Computed values

Al₂AsIn₂Sb₃ in Cmm2 | PBEsol | mass density 4.986 g cm⁻³ | mean nearest-neighbour (NN) spacing 2.616 Å | cell length a 8.784 Å | lattice constant b 8.818 Å | cell length c 6.224 Å | average bond length from In to its 4 closest atoms 2.760 Å